Computed values

Within r²SCAN with independent particles and HSE06's gap, at 589 nm, IrTa3O9 in P6322, No. 182 (gap: HSE06, wavelength: 589, thickness: 500) is found to have a refractive index at 589 nm (for photon energies below the direct gap) of 2.49 and an optical birefringence at λ = 589 nm (provided ħω is below the direct bandgap) of 0.124. Within r²SCAN with independent particles and HSE06's gap, at 589 nm, MgGa(CN2)2(OH) in P1, No. 1 (gap: HSE06, wavelength: 589, thickness: 500) is found to have a refractive index at 589 nm (for photon energies below the direct gap) of 1.93 and an optical birefringence at λ = 589 nm (provided ħω is below the direct bandgap) of 0.648. Sr2Br3F13 in P-1 (gap: own, wavelength: 589, thickness: 500) was studied in r²SCAN with independent particles and PBE0's gap, at 589 nm, where its refractive index at 589 nm (for photon energies below the direct gap) equals 1.51 and its optical birefringence at λ = 589 nm (provided ħω is below the direct bandgap) equals 0.270. ZrTi3O8 in P2/c (gap: HSE06, wavelength: 589, thickness: 500) was studied in r²SCAN with independent particles and HSE06's gap, at 589 nm, where its refractive index at 589 nm (for photon energies below the direct gap) equals 2.39 and its optical birefringence at λ = 589 nm (provided ħω is below the direct bandgap) equals 0.180. Within r²SCAN with independent particles and G0W0's gap, at 589 nm, Mg19BeSe19S in R3m (gap: G0W0, wavelength: 589, thickness: 500) is found to have a refractive index at 589 nm (for photon energies below the direct gap) of 2.38 and an optical birefringence at λ = 589 nm (provided ħω is below the direct bandgap) of 0.013.